According to SevenNet-0 (machine-learned potential), Au3Pd (I4/mmm) (on the lattice of Au3Cu) has a C44 of 40.87 GPa, a Poisson's ratio (Voigt–Reuss–Hill average) of 0.423, a longitudinal wave speed cL in a polycrystal of 3.624 km s⁻¹, a transverse acoustic velocity vT in polycrystalline form of 1.326 km s⁻¹ and a θD^el of 175.4 K.